First-principles data

Ra3AlN3 [P63/m], temperature: 300 | r2SCAN | relative weight of four-phonon processes in the scattering of heat-conducting phonons at 300 K (r2SCAN Boltzmann transport): 7.2 % | r2SCAN BTE mean free path Λ50 at 50% thermal conductivity accumulation at 300 K: 28.3 nm
tetragonal Tb2O(SeO3)2 [P4_2/ncm], temperature: 300 | r2SCAN | relative weight of four-phonon processes in the scattering of heat-conducting phonons at 300 K (r2SCAN Boltzmann transport): 5.0 % | r2SCAN BTE mean free path Λ50 at 50% thermal conductivity accumulation at 300 K: 26.8 nm
W3BS8 [Pmc21], temperature: 300 | r2SCAN+rVV10 | relative weight of four-phonon processes in the scattering of heat-conducting phonons at 300 K (r2SCAN Boltzmann transport): 11.0 % | r2SCAN BTE mean free path Λ50 at 50% thermal conductivity accumulation at 300 K: 103.7 nm
monoclinic Sm3NbO7 [P2_1/c], temperature: 300 | r2SCAN | relative weight of four-phonon processes in the scattering of heat-conducting phonons at 300 K (r2SCAN Boltzmann transport): 11.5 % | r2SCAN BTE mean free path Λ50 at 50% thermal conductivity accumulation at 300 K: 14.6 nm
hexagonal ordered BiTa1.5Nb1.5S6 [P-62m], temperature: 300 | r2SCAN | relative weight of four-phonon processes in the scattering of heat-conducting phonons at 300 K (r2SCAN Boltzmann transport): 6.4 % | r2SCAN BTE mean free path Λ50 at 50% thermal conductivity accumulation at 300 K: 45.9 nm
Bi6IrO12 [R-3], temperature: 300 | r2SCAN | relative weight of four-phonon processes in the scattering of heat-conducting phonons at 300 K (r2SCAN Boltzmann transport): 13.1 % | r2SCAN BTE mean free path Λ50 at 50% thermal conductivity accumulation at 300 K: 20.2 nm
rhombohedral TmCuO2 [R-3m], temperature: 300 | r2SCAN | relative weight of four-phonon processes in the scattering of heat-conducting phonons at 300 K (r2SCAN Boltzmann transport): 16.1 % | r2SCAN BTE mean free path Λ50 at 50% thermal conductivity accumulation at 300 K: 174.3 nm
orthorhombic Sn7Ir3O20 [Cmmm], temperature: 300 | r2SCAN | relative weight of four-phonon processes in the scattering of heat-conducting phonons at 300 K (r2SCAN Boltzmann transport): 4.3 % | r2SCAN BTE mean free path Λ50 at 50% thermal conductivity accumulation at 300 K: 99.8 nm | lattice thermal conductivity enhancement on isotopic purification at 300 K (r2SCAN): 3.4 %
tetragonal MnSiN2 (manganese silicon nitride) [I-42d], temperature: 300 | r2SCAN | relative weight of four-phonon processes in the scattering of heat-conducting phonons at 300 K (r2SCAN Boltzmann transport): 5.0 % | r2SCAN BTE mean free path Λ50 at 50% thermal conductivity accumulation at 300 K: 397.0 nm
trigonal NiPtS2Br2 [P-3m1], temperature: 300 | r2SCAN+rVV10 | relative weight of four-phonon processes in the scattering of heat-conducting phonons at 300 K (r2SCAN Boltzmann transport): 8.6 % | r2SCAN BTE mean free path Λ50 at 50% thermal conductivity accumulation at 300 K: 96.6 nm
monoclinic Mg5SnO4(BO3)2 [P2/m], temperature: 300 | r2SCAN | relative weight of four-phonon processes in the scattering of heat-conducting phonons at 300 K (r2SCAN Boltzmann transport): 9.0 % | r2SCAN BTE mean free path Λ50 at 50% thermal conductivity accumulation at 300 K: 27.6 nm
rhombohedral CaVO2 [R-3m], temperature: 300 | r2SCAN | relative weight of four-phonon processes in the scattering of heat-conducting phonons at 300 K (r2SCAN Boltzmann transport): 5.1 % | r2SCAN BTE mean free path Λ50 at 50% thermal conductivity accumulation at 300 K: 52.2 nm | lattice heat conductivity over linear thermal expansivity (λ_lat/α) at 300 K with the r2SCAN functional: 3.37 MW/m